Within harmonic transition-state theory on optB88-vdW//rev-vdW-DF2, the reaction Ti(N(CH3)2)2Cl2* + H* → Ti(N(CH3)2)Cl2* + HN(CH3)2* on Si/Ti-terminated Ti5Si3(0001) (remark: the same calculation in rev-vdW-DF2 missed its lab check on barriers; the program warned about an electronic state; the barrier may be far too high, as the path may not begin at the reactant's lowest pose) is found to have a log10 of the forward rate constant in s⁻¹ at 200 °C, per site at unit coverages of -8.2, a log10 of the forward rate constant in s⁻¹ at 300 °C, per site at unit coverages of -4.3, a log10 of the forward rate constant in s⁻¹ at 400 °C, per site at unit coverages of -1.6 and a log₁₀(k_−1/s⁻¹), reverse step, per site with θ = 1 for each reacting adsorbate, T = 300 °C of 1.6.
the reaction Pt(CH3)2(CO)2(g) + 3 O3(g) → Pt(s) + 5/2 CO2(g) + 3 O2(g) + 3/2 CH4(g) was studied in CCSD(T) with measured sublimation enthalpies, where its ΔH_rxn(298 K) equals -13.50 eV.